Simulation summary

crystal; space group; case; method; result
rhombohedral KNbO3; R3m; -; DFT (PBEsol); "elastic stiffness constant C33 240.0 GPa; elastic stiffness constant C44 37.65 GPa; νH 0.335; aggregate compressional wave velocity VP 6.557 km/s; transverse acoustic velocity vT in polycrystalline form 3.267 km/s; Debye temperature derived from elastic moduli 466.1 K"
AlB2N2P; #156; -1% biaxial strain parallel to (0001); DFT (PBEsol); compression modulus 212 GPa